DFT results

Fe2GaSi (P4/mmm, tetragonal), point defect In(Si), 1 of 8 replaced by r²SCAN (remark: doubtful: the cells may be in different spin or electronic states, so their differences needn't come from the stated change) => electronic DOS in a window of about ±0.4 eV centered on the Fermi energy 0.576 states/eV per atom, spin polarization ratio near the Fermi energy -31.28 %, total spin magnetic moment of the cell 4.007 Bohr magnetons, highest spin moment of any atom 1.420 Bohr magnetons
Sc2Pd2Ag (P4/mbm, tetragonal), point defect V(Sc)^{×}, supercell of 30 atoms by HISS => electronic DOS in a window of about ±0.4 eV centered on the Fermi energy 0.424 states/eV per atom
ordered Mo0.5W0.5Pt2 (Pmmn, orthorhombic) by mBEEF => electronic DOS in a window of about ±0.4 eV centered on the Fermi energy 0.540 states/eV per atom
PdAg (P-6m2, hexagonal) by rev-vdW-DF2 => electronic DOS in a window of about ±0.4 eV centered on the Fermi energy 0.500 states/eV per atom
PtNiSi (P4/nmm), Ge substituting for Si, 1 in 8 by BEEF-vdW => electronic DOS in a window of about ±0.4 eV centered on the Fermi energy 0.210 states/eV per atom
Ti4Mo3Al9 (P4/mmm, tetragonal) by MS-PBEl => electronic DOS in a window of about ±0.4 eV centered on the Fermi energy 0.615 states/eV per atom
Ta3V8Au (P3m1, trigonal) by LAK => electronic DOS in a window of about ±0.4 eV centered on the Fermi energy 0.906 states/eV per atom
In5N2PAs2 (Imm2, orthorhombic), point defect V(In)^{×} (next to 3 N), supercell of 30 atoms by r²SCAN => electronic DOS in a window of about ±0.4 eV centered on the Fermi energy 0.331 states/eV per atom
TaPt3Se8 (P-3m1, trigonal), point defect V(Se)^{×} (site 4 of 4), supercell of 36 atoms by r2SCAN+D3(BJ) (remark: doubtful: the cells may differ in a second way, such as a distortion that only some of them made, so their differences needn't come from the stated change) => electronic DOS in a window of about ±0.4 eV centered on the Fermi energy 0.222 states/eV per atom
Y2PdGa (P4/mmm, tetragonal), point defect Si(Ga), 1 of 8 replaced by GGA-PBEsol => electronic DOS in a window of about ±0.4 eV centered on the Fermi energy 0.588 states/eV per atom
La2Sc2Ge2N (I4/mmm) by r²SCAN => electronic DOS in a window of about ±0.4 eV centered on the Fermi energy 0.625 states/eV per atom
CoIn (P6/mmm, hexagonal), point defect Ga(In) (site 2 of 2), 1 of 18 replaced by SOGGA => electronic DOS in a window of about ±0.4 eV centered on the Fermi energy 1.097 states/eV per atom, spin polarization ratio near the Fermi energy -59.20 %, total spin magnetic moment of the cell 15.41 Bohr magnetons, highest spin moment of any atom 0.930 Bohr magnetons